## TiTa4S8 [P63/mmc]
r²SCAN results
states at the Fermi level: 0.33 per eV per atom